Simulation summary

Q: What does DD-PBE0 on HSE06 geometries give for N on O's site next to N on O's site in cubic Y2O3 (space group Ia-3) (charge +3, spin 1/2, about C1 symmetry, nucleus: O with 4 Y at 2.15 to 2.39 Å, 4.01 Å from the atom with the most spin)?
A: The ¹⁷O A$_{iso}$ is -0.85 MHz, the ¹⁷O anisotropic hfi parameter (A∥ − a)/2 is -1.47 MHz, the ¹⁷O nuclear quadrupole coupling e²Qq/h is -1.37 MHz and the N↑ − N↓ in the atom's Voronoi cell is 0.010 electrons.

Task: estimate the PBEsol on HSE06 geometries result for the F$_{\mathrm{O}}$–Y$_{\mathrm{Hf}}$ center in hafnia (space group Pca2$_1$, no. 29) (charge -1, spin 1/2, on the O site with 3 Hf at a mean 2.10 Å, about C1 symmetry, nucleus: O with 3 Hf at 2.05 to 2.17 Å and 1 Y at 2.91 Å, 2.17 Å from the atom with the most spin) (remark: this charge is never the stable one; the electron may be partly the host's own).
Answer: ¹⁷O A$_{iso}$ -9.40 MHz, ¹⁷O anisotropic hfi parameter (A∥ − a)/2 -5.02 MHz, ¹⁷O nuclear quadrupole coupling e²Qq/h 1.46 MHz and N↑ − N↓ in the atom's Voronoi cell 0.065 electrons

Task: estimate the DD-PBE0 on HSE06 geometries result for the Na$_{\mathrm{Mg}}$–V$_{\mathrm{Mg}}$ center in rock-salt magnesium oxide (charge 0, spin 3/2, about Cs symmetry, nucleus: O with 6 Mg at 2.07 to 2.14 Å, 5.83 Å from the atom with the most spin).
Answer: ¹⁷O A$_{iso}$ -0.96 MHz, ¹⁷O anisotropic hfi parameter (A∥ − a)/2 -1.64 MHz, ¹⁷O nuclear quadrupole coupling e²Qq/h -0.70 MHz and N↑ − N↓ in the atom's Voronoi cell 0.026 electrons

Q: What does DD-PBE0 on HSE06 geometries give for the Ge$_{\mathrm{Al}}$–La$_{\mathrm{Al}}$ center in corundum (aluminum oxide) (charge 0, spin 1/2, about C1 symmetry, nucleus: O with 2 Al at 1.81 to 1.94 Å, 1 Ge at 1.98 Å and 1 La at 2.15 Å, 1.98 Å from the atom with the most spin) (remark: this charge is never the stable one)?
A: The ¹⁷O A$_{iso}$ is -39.6 MHz, the ¹⁷O anisotropic hfi parameter (A∥ − a)/2 is -10.8 MHz, the ¹⁷O nuclear quadrupole coupling e²Qq/h is 4.50 MHz and the N↑ − N↓ in the atom's Voronoi cell is 0.063 electrons.